{"formula": "Pca2₁ HfO2", "case": "-3% biaxial strain in the (101) plane of the film", "xc": "r2SCAN+rVV10", "ECN(Hf)": 6.8, "average length of bonds to Hf [Å]": 2.109, "ECN(O)": 3.4, "average length of bonds to O [Å]": 2.108}
{"formula": "Hf-site co-substituted SrHfO3 perovskite (1 Al + 1 Ta, 8-f.u. cell)", "case": "most stable configuration found, cell and ions fully relaxed, P-1 symmetry", "xc": "r2SCAN+rVV10", "remark": "not checked against measurements", "effective co-ordination number of hafnium": 6, "greatest distance of any Hf atom from its ideal site [Å]": 0.00, "mean Ta–X distance (X = bonded atom) [Å]": 1.989, "minimum bond length around Ta [Å]": 1.986, "effective co-ordination number of tantalum": 6, "greatest distance of any Ta atom from its ideal site [Å]": 0.00}
{"formula": "polar o-phase (Pca21) Hf0.25Zr0.75O2 containing uncompensated O vacancies at a site concentration of 6.25%", "case": "fully relaxed Zr24Hf8O60 supercell, one special quasi-random structure", "xc": "r2SCAN+rVV10", "ECN(Hf)": 6.7, "average length of bonds to Hf [Å]": 2.129, "ECN(Zr)": 6.2, "average length of bonds to Zr [Å]": 2.141, "ECN(O)": 3.4, "average length of bonds to O [Å]": 2.136}
{"formula": "RP-structured Ca3Hf2O7", "case": "stress-free, space group Cmc21", "xc": "r2SCAN+rVV10", "remark": "not checked against measurements", "effective co-ordination number of hafnium": 6, "greatest distance of any Hf atom from its ideal site [Å]": 0.12, "greatest distance of any O atom from its ideal site [Å]": 0.68}
{"formula": "polar orthorhombic (Pca21) HfO2 with uncompensated vacancies on 1.56% of the O sites", "case": "clamped to the polar phase's (111) plane at +2% biaxial strain, in its own lowest orientation, Hf32O63 cell", "xc": "r2SCAN+rVV10", "ECN(Hf)": 6.6, "average length of bonds to Hf [Å]": 2.140, "ECN(O)": 3.4, "average length of bonds to O [Å]": 2.140}
{"formula": "polar o-phase (Pca21) HfO2 containing uncompensated O vacancies at a site concentration of 3.12%", "case": "(111)-oriented layer strained 0% along both in-plane axes, Hf32O62 cell", "xc": "r2SCAN+rVV10", "ECN(Hf)": 6.6, "average length of bonds to Hf [Å]": 2.128, "ECN(O)": 3.4, "average length of bonds to O [Å]": 2.127}
{"formula": "monoclinic Hf0.5Zr0.5O2 (P21/c) missing 1.56% of its O atoms, with the resulting vacancies uncompensated", "case": "ε_xx = ε_yy = +2% referred to the polar phase's (001) plane, this phase's own lowest-energy orientation, one SQS realization, Hf16Zr16O63", "xc": "r2SCAN+rVV10", "ECN(Hf)": 6.7, "average length of bonds to Hf [Å]": 2.126, "ECN(Zr)": 6.4, "average length of bonds to Zr [Å]": 2.134, "ECN(O)": 3.4, "average length of bonds to O [Å]": 2.132}
{"formula": "Hf-site co-substituted SrHfO3 perovskite (1 Y + 1 Nb, 8-f.u. cell)", "case": "most stable configuration found, cell and ions fully relaxed, P-1 symmetry", "xc": "r2SCAN+rVV10", "remark": "not checked against measurements", "effective co-ordination number of hafnium": 6, "greatest distance of any Hf atom from its ideal site [Å]": 0.00, "mean Nb–X distance (X = bonded atom) [Å]": 1.998, "minimum bond length around Nb [Å]": 1.946, "effective co-ordination number of niobium": 5.9, "greatest distance of any Nb atom from its ideal site [Å]": 0.00}